DFT results

We ran PET-OMat-S (machine-learned potential) on a neutral Zn-on-In antisite in spinel ZnIn2O4 [Fd-3m] (28-atom cell, from the pure elements) and found that its defect formation energy is 1.9 eV.